crystal; symmetry; case; method; remark; surface energy [J/m^2]
Ni2Sn; P63/mmc; (10-10) surface, 11.0 Å film; HSE06; doubtful: it includes the strain energy of another functional's geometry; 1.76